First-principles data

Crystal; System; Functional; Remark; Shortest bond from adsorbate H to surface Ti [Å]
atomic H adsorbed on TiN(111), with a full layer of F in the places of the next N; coverage 1.08 per nm²; vdW-DF2; "an idealized termination; a bond of the surface opens"; 1.79
SiH2(NHtBu)2 adsorbed on bare C54-TiSi2(001); coverage 0.64 per nm², intact; optB88-vdW; "the slab relaxes otherwise than in r2SCAN+rVV10; the thin slab distorts; the surface is metastable, as it has a lower form; at best metastable, as a reacted form is lower in r2SCAN+rVV10"; 1.92